First-principles data

1. Al$_{2}$NiTa (space group I4/mmm, tetragonal): PET-OMat-S (machine-learned potential) elastic constant C44 33.07 GPa, Poisson's ratio (Hill average) 0.408, longitudinal speed of sound in a polycrystal 4.626 km/s, transverse speed of sound in a polycrystal 1.827 km/s, elastic Debye temperature 250.8 K
2. CoIn2TiO6 (space group P-6m2): LDA lattice constant a 3.306 Å, lattice constant c 11.76 Å, density 6.449 g/cm³, mean distance to the nearest neighbour 1.944 Å
3. HfSiN2O (space group Cm): mBJ electron effective mass 1.64 m_e
4. TaWSiN (space group Pmm2, orthorhombic): revPBE volume 13.5 Å³/atom
5. NiCdCl$_{4}$ (space group C2/m, monoclinic), +2.4% strain along [010], no Poisson relaxation: LDA+U magnetic moment 0.33 μB/atom
6. zinc-blende SiC: r2SCAN computed smallest direct gap 5.061 eV [observed: smallest direct gap 6.0 eV (3C, 298 K)]
7. WHf$_{2}$ (space group Cmmm, orthorhombic), uniaxial strain ∥ [010]: +1.2%: PBEsol density of states within about 0.2 eV of the Fermi level 1.332 states/eV per atom, energy relative to the unstrained cell 1.302 meV/atom, uniaxial stress, positive in tension 2.041 GPa
8. VTaN$_{2}$ (space group P$\bar{6}$, hexagonal), uniaxial strain ∥ [0001]: +1.5%: rev-vdW-DF2 volume 10.4 Å³/atom